Simulation summary

At the PBE+D3(BJ) level, GaInSeTe (R3m, no. 160) ((0001)-plane biaxial strain: -3%, cell clamped out of plane) shows an E_strained − E_unstrained of 14.91 meV/atom and an average of the two in-plane principal stresses (tension taken as positive) of -2.810 GPa. At the PET-OMat-S (machine-learned potential) level, B₃Co₄ (C2/c, no. 15) (uniaxial strain ε = +1.5% along [010]) shows an E_strained − E_unstrained of 1.575 meV/atom and a uniaxial stress (tension positive) of 4.321 GPa.